First-principles data

- trigonal BaGaAs (P3m1): PET-OMAD-S (machine-learned potential) C<sub>44</sub> 33.99 GPa, VRH Poisson's ratio 0.302, polycrystalline longitudinal elastic wave velocity v<sub>l</sub> 3.491 km s⁻¹, v<sub>t</sub> (polycrystal) 1.861 km s⁻¹, Debye temperature from elastic constants 205.1 K